DFT results

1. tetragonal ordered PbS$_{0.5}$Se$_{0.5}$ (P4/mmm): LDA (remark: doubtful: it includes the strain energy of another functional's geometry) E − E(Pmn21) -0.050 meV per atom